First-principles data

Within PBEsol ΔSCF on r2SCAN+rVV10 geometries, a surface O atom (bonded to H and Hf, and to Mg of the adsorbate; level with the adsorbate-free surface's top heavy atom) beside the adsorbed product of the step O-H* + MgCp2 → O-Mg(C5H5)* + CpH on hydroxylated monoclinic (-111) HfO2 with surface densities of 2.3 × 10¹⁴ cm⁻² terminal OH, 2.3 × 10¹⁴ cm⁻² bridging OH and 2.3 × 10¹⁴ cm⁻² H2O (coverage 0.76 per nm²) (remark: its lab check passed, but had no case like this; the product may have lower forms) is found to have an O 1s binding energy (referenced to the vacuum level of the adsorbate-free surface, calibrated to one measured line) of 535.90 eV and an O 1s chemical shift referenced to the substrate's own O 1s line of 1.02 eV.